First-principles data

| Formula | System | Functional | Remark | Isotropic ⁵⁷Fe hyperfine coupling a [MHz] | Axial ⁵⁷Fe hyperfine coupling b (A∥ = a + 2b) [MHz] |
|---|---|---|---|---|---|
| α-GaN | Fe–Ge defect pair (Fe_Ga–Ge_Ga), charge +1, spin 5/2, about Cs symmetry, nucleus: Fe with 4 N at 1.95 to 2.01 Å, part of the defect and with the most spin | DD-PBE0 on HSE06 geometries | transition-metal guests' couplings missed their lab check; the orbital term is left out, and may be large | -14.4 | 0.08 |